DFT results

With DFT-PBEsol, we obtain for PtPd₄Ag₃Au (No. 44) (+3.38% shear deformation between [001] and [100]) a DOS near E_F (about ±0.2 eV) of 0.565 states/eV per atom, an energy relative to the unstrained structure of 4.633 meV atom⁻¹ and a τ of 2.858 GPa.
With optB88-vdW, we obtain for Zr₅IrGa₂ (No. 139) a DOS near E_F (about ±0.2 eV) of 0.810 states/eV per atom.
With vdW-DF3-opt1, we obtain for AuBiF6 (Fm-3m) a DOS near E_F (about ±0.2 eV) of 0.455 states/eV per atom.
Calculations on Zr5Te4 (I4/m) (+1.6% biaxial strain in the (001) plane) with DFT (LDA) yield a DOS near E_F (about ±0.2 eV) of 0.665 states/eV per atom.
Calculations on Fe₆Ga₂N (No. 225) with DFT (r2SCAN) yield a DOS near E_F (about ±0.2 eV) of 0.829 states/eV per atom, a spin polarisation of the electronic states near the Fermi level of -59.94 % and a maximum local spin moment of 2.540 μ_B.
Calculations on YRuIr (No. 74) with MS-PBEl (remark: doubtful: the average over energy may be far from the value at the Fermi level itself, and can even change the other way) yield a DOS near E_F (about ±0.2 eV) of 0.927 states/eV per atom.
Calculations on Sc₄AsS₄ (No. 12) (uniaxially strained by +4.5% along [100], zero transverse strain) with DFT (LDA) yield a DOS near E_F (about ±0.2 eV) of 0.294 states/eV per atom.
With DFT (r2SCAN), we obtain for TiMoCN (R3m) a DOS near E_F (about ±0.2 eV) of 0.368 states/eV per atom and a ⟨v_F⟩ of 5.448 10⁵ m/s.
With DFT (r2SCAN), we obtain for Zr₂V₂B₃ (No. 12) (at the lattice parameters of Zr₂V₂C₃) a DOS near E_F (about ±0.2 eV) of 0.712 states/eV per atom.
Calculations on YIr2In (P63/mmc) (on the lattice of YNi2In) with vdW-DF-cx yield a DOS near E_F (about ±0.2 eV) of 1.101 states/eV per atom.
With DFT (r2SCAN), we obtain for NbMoN2 (R-3m) (at 3 GPa) a DOS near E_F (about ±0.2 eV) of 0.661 states/eV per atom and a ⟨v_F⟩ of 5.342 10⁵ m/s.
With hybrid DFT (HSE06), we obtain for Pd3Co2 (Cmmm) a DOS near E_F (about ±0.2 eV) of 0.318 states/eV per atom, a spin polarisation of the electronic states near the Fermi level of -27.31 % and a maximum local spin moment of 2.495 μ_B.
With WC, we obtain for CrIr3 (Pm-3m) a DOS near E_F (about ±0.2 eV) of 0.719 states/eV per atom, a ⟨v_F⟩ of 5.591 10⁵ m/s, a spin polarisation of the electronic states near the Fermi level of 40.79 % and a maximum local spin moment of 1.546 μ_B.
Calculations on Mn₂PdNiSb₂ (No. 160) ((0001) biaxial strain, ε_∥ = +2%, ε_⊥ = 0) with DFT-PBEsol yield a DOS near E_F (about ±0.2 eV) of 0.297 states/eV per atom, a spin polarisation of the electronic states near the Fermi level of 65.53 %, a maximum local spin moment of 3.811 μ_B, an energy relative to the unstrained structure of 10.99 meV atom⁻¹ and an average in-plane normal stress (+ tensile, − compressive) of 4.759 GPa.
With rev-vdW-DF2, we obtain for Ni2SiGe (Fm-3m) (at 8 GPa) a DOS near E_F (about ±0.2 eV) of 0.403 states/eV per atom and a ⟨v_F⟩ of 6.398 10⁵ m/s.
Calculations on TiRu4NiAl2 (R-3m) with optB88-vdW yield a DOS near E_F (about ±0.2 eV) of 0.672 states/eV per atom.